compound & symmetry & case & functional & remark & result \\
\hline
yttrium oxide fluoride & No. 62 & conduction-band electrons & HSE06 with spin–orbit coupling & - & Seebeck coefficient at 300 K (doping 1e+18 per cm³) -756 μV/K; Seebeck coefficient at 300 K (doping 1e+19 per cm³) -558 μV/K; Seebeck coefficient at 300 K (doping 1e+20 per cm³) -361 μV/K; Seebeck coefficient at 300 K (doping 1e+21 per cm³) -176 μV/K \\
O9 P2 Te2 & No. 9 & conduction-band electrons & HSE06 with spin–orbit coupling & The electrons are so heavy that they may hop rather than move in bands, which the calculation assumes & Seebeck coefficient at 300 K (doping 1e+18 per cm³) -689 μV/K; Seebeck coefficient at 300 K (doping 1e+19 per cm³) -490 μV/K; Seebeck coefficient at 300 K (doping 1e+20 per cm³) -294 μV/K; Seebeck coefficient at 300 K (doping 1e+21 per cm³) -113 μV/K \\
Cs2UO2Cl4 & C2/m & holes & r²SCAN with spin–orbit coupling & The holes are so heavy that they may hop rather than move in bands, which the calculation assumes & Seebeck coefficient at 300 K (doping 1e+18 per cm³) 766 μV/K; Seebeck coefficient at 300 K (doping 1e+19 per cm³) 568 μV/K; Seebeck coefficient at 300 K (doping 1e+20 per cm³) 369 μV/K; Seebeck coefficient at 300 K (doping 1e+21 per cm³) 169 μV/K \\
double perovskite La$_2$ZnPtO$_6$ & - & conduction-band electrons & r²SCAN with spin–orbit coupling & - & Seebeck coefficient at 300 K (doping 1e+18 per cm³) -610 μV/K; Seebeck coefficient at 300 K (doping 1e+19 per cm³) -412 μV/K; Seebeck coefficient at 300 K (doping 1e+20 per cm³) -223 μV/K; Seebeck coefficient at 300 K (doping 1e+21 per cm³) -75 μV/K \\
rhombohedral lanthanum tungsten nitride & - & conduction-band electrons & r²SCAN with spin–orbit coupling & The undoped crystal's own electrons and holes change the coefficient by 10 μV/K or more up to 10¹⁸ per cm³ at 900 K, and the second set's often at heavier doping and lower temperature too. Those values hang on the gap, and on giving electrons and holes the same relaxation time. r2SCAN usually makes a gap too narrow. HSE06 gives these bands a gap of 1.91 eV & Seebeck coefficient at 300 K (doping 1e+18 per cm³) -638 μV/K; Seebeck coefficient at 300 K (doping 1e+19 per cm³) -440 μV/K; Seebeck coefficient at 300 K (doping 1e+20 per cm³) -244 μV/K; Seebeck coefficient at 300 K (doping 1e+21 per cm³) -78 μV/K \\
MgCdO2 & Cm & electrons & r²SCAN with spin–orbit coupling & - & Seebeck coefficient at 300 K (doping 1e+18 per cm³) -326 μV/K; Seebeck coefficient at 300 K (doping 1e+19 per cm³) -146 μV/K; Seebeck coefficient at 300 K (doping 1e+20 per cm³) -41 μV/K \\
Pb6S5 & C2/m & electrons & HSE06 with spin–orbit coupling & - & Seebeck coefficient at 300 K (doping 1e+18 per cm³) -13 μV/K; Seebeck coefficient at 300 K (doping 1e+19 per cm³) -15 μV/K; Seebeck coefficient at 300 K (doping 1e+20 per cm³) -33 μV/K; Seebeck coefficient at 300 K (doping 1e+21 per cm³) -41 μV/K \\
lacroixite (NaAl(PO$_4$)F) & - & conduction-band electrons & r²SCAN with spin–orbit coupling & - & Seebeck coefficient at 300 K (doping 1e+18 per cm³) -399 μV/K; Seebeck coefficient at 300 K (doping 1e+19 per cm³) -209 μV/K; Seebeck coefficient at 300 K (doping 1e+20 per cm³) -66 μV/K \\